Computed values

Within r²SCAN+rVV10, a slab model of the tetragonal Hf0.5Zr0.5O2 (110) surface (P42/nmc, free-standing, 12 cation layers) (indexed on a 3.6 × 3.6 × 5.2 Å cell, Hf and Zr in alternate planes, bare) (remark: not checked against measurements; it may have no barrier to the lower form; only metastable) is found to have an effective coordination number in cation layer 1 (counted from the surface, mean of both faces) of 4.8, an effective coordination number in cation layer 2 (counted from the surface, mean of both faces) of 6.2, an effective coordination number in cation layer 3 (counted from the surface, mean of both faces) of 6.6, an effective coordination number in cation layer 4 (counted from the surface, mean of both faces) of 6.6, an effective coordination number in cation layer 5 (counted from the surface, mean of both faces) of 6.8 and an effective coordination number in cation layer 6 (counted from the surface, mean of both faces) of 6.6. Within r²SCAN+rVV10, a free-standing α-PbO2-type (Pbcn) SnO2(001) slab with 10 cation layers (indexed on a 4.7 × 5.7 × 5.2 Å cell, bare) (remark: not checked against measurements) is found to have an effective coordination number in cation layer 1 (counted from the surface, mean of both faces) of 4.8, an effective coordination number in cation layer 2 (counted from the surface, mean of both faces) of 6.0, an effective coordination number in cation layer 3 (counted from the surface, mean of both faces) of 6.0, an effective coordination number in cation layer 4 (counted from the surface, mean of both faces) of 6.0 and an effective coordination number in cation layer 5 (counted from the surface, mean of both faces) of 6.0. a free-standing (111) film of 6 cation layers cut from brookite (Pbca) TiO2 (indexed on a 9.2 × 5.4 × 5.1 Å cell, bare) was studied in r²SCAN+rVV10 (remark: not checked against measurements), where its effective coordination number in cation layer 1 (counted from the surface, mean of both faces) equals 4.9, its effective coordination number in cation layer 2 (counted from the surface, mean of both faces) equals 5.6 and its effective coordination number in cation layer 3 (counted from the surface, mean of both faces) equals 5.8. a slab model of the tetragonal HfO2 (001) surface (P42/nmc, free-standing, 6 cation layers) (indexed on a 3.6 × 3.6 × 5.2 Å cell, with 1 HCl taken up on each face per 25 Å² cell) was studied in r²SCAN+rVV10 (remark: not checked against measurements; the film left that phase as it relaxed, and what it became depends on the search), where its effective coordination number in cation layer 1 (counted from the surface, mean of both faces) equals 5.5, its effective coordination number in cation layer 2 (counted from the surface, mean of both faces) equals 6.6 and its effective coordination number in cation layer 3 (counted from the surface, mean of both faces) equals 6.7. Within r²SCAN+rVV10, a self-supporting (110) sphalerite-type ZnO film (F-43m) containing 10 cation layers (indexed on a 4.5 × 4.5 × 4.5 Å cell, 2×2 cell, with 3 HF taken up on each face per 58 Å² cell) (remark: not checked against measurements) is found to have an effective coordination number in cation layer 1 (counted from the surface, mean of both faces) of 4.3, an effective coordination number in cation layer 2 (counted from the surface, mean of both faces) of 4.0, an effective coordination number in cation layer 3 (counted from the surface, mean of both faces) of 4.0, an effective coordination number in cation layer 4 (counted from the surface, mean of both faces) of 4.0 and an effective coordination number in cation layer 5 (counted from the surface, mean of both faces) of 4.0. Within r²SCAN+rVV10, a P-3m1 hexagonal La2O3 (11-20) film, free-standing, 7 cation layers (indexed on a 3.9 × 3.9 × 6.1 Å cell, bare) (remark: not checked against measurements) is found to have an effective coordination number in cation layer 1 (counted from the surface, mean of both faces) of 4.1, an effective coordination number in cation layer 2 (counted from the surface, mean of both faces) of 6.4, an effective coordination number in cation layer 3 (counted from the surface, mean of both faces) of 6.1 and an effective coordination number in cation layer 4 (counted from the surface, mean of both faces) of 5.7.